First-principles data

With DFT-PBE, we obtain for AlGa2As3 [No. 44] a lowest zone-center optical phonon frequency (negative if imaginary) of 75.96 cm^-1.
Calculations on C15 V2Ta (+3.6% biaxial strain parallel to (001), zero out-of-plane strain) with DFT-PBE yield a lowest zone-center optical phonon frequency (negative if imaginary) of 105.6 cm^-1.
Calculations on Sn2RbAs3O12 [No. 148] with MACE-MPA-0 (machine-learned potential) yield a lowest zone-center optical phonon frequency (negative if imaginary) of 44.43 cm^-1.
Calculations on CuNi4Co3 [No. 99] with PET-OMat-S (machine-learned potential) yield a lowest zone-center optical phonon frequency (negative if imaginary) of 82.17 cm^-1.